Computed values

| formula | space group | method | calculated bandgap [eV] |
|---|---|---|---|
| GaZnPS | R3m, #160 | HSE06+D3 | 2.79 |
| Fe₇BP₈O₃₂ | P1, #1 | r2SCAN+U | 3.00 |
| Sn₂CdBeP₄ | I4̄, #82 | DD-r2SCANH with spin-orbit coupling | 1.61 |
| ZrLi₂Cs₂S₄ | C222, #21 | r2SCAN+rVV10 | 3.30 |